Q: What does transition-state theory on HSE06-D3(BJ)//r2SCAN+rVV10 give for the etch step H2O2(g) → H2O (near the surface, with no covalent bond to it) + O (on its neighbour Si and the site's own Si), with the surface's Si-Si (the named bond) parted (the first reaction of H2O2 near the Si-Si back bond of (*Si)2SiF2; once the site has reacted with 1 HF) on mono-H-terminated Si(100)-(2×1) (one H bonded to each dimer atom) (1.18 nm² slab cell) (remark: r2SCAN+rVV10 missed its lab check on barriers; another bond may react more easily)?
A: The log10 of the rate of passing over the activation barrier in s⁻¹ per available site, gas reactant at 1 Torr, 25 °C is -7.8, the log10 of the rate of passing over the activation barrier in s⁻¹ per available site, gas reactant at 1 Torr, 250 °C is -3.6, the log10 of the rate of passing over the activation barrier in s⁻¹ per available site, gas reactant at 1 Torr, 600 °C is -1.1, the log10 of the rate constant (s⁻¹) from the adsorbed state at 25 °C is -1.3, the log10 of the rate constant (s⁻¹) from the adsorbed state at 250 °C is 4.4 and the log10 of the rate constant (s⁻¹) from the adsorbed state at 600 °C is 7.5.

Q: What does transition-state theory on ωB97M-V//r2SCAN+rVV10 with a CCSD(T) cluster correction give for the reaction O-Si(nPr)(OMe)2* + H → O-Si(OMe)2* + C3H8 (ligand's removal by a hydrogen atom; following O-H* + Si(nPr)(OMe)3 → O-Si(nPr)(OMe)2* + MeOH; the grafted Si is bonded to one O of the surface) on α-cristobalite SiO2(101) with 4.9 single silanols per nm² (1.63 nm² cell) (remark: not checked against measurements)?
A: The log10 of the gas-surface reaction rate in s⁻¹ per free site at a reactant gas pressure of 1 Torr and 100 °C is -15.6, the log10 of the gas-surface reaction rate in s⁻¹ per free site at a reactant gas pressure of 1 Torr and 200 °C is -11.1, the log10 of the gas-surface reaction rate in s⁻¹ per free site at a reactant gas pressure of 1 Torr and 300 °C is -8.3 and the log10 of the gas-surface reaction rate in s⁻¹ per free site at a reactant gas pressure of 1 Torr and 400 °C is -6.2.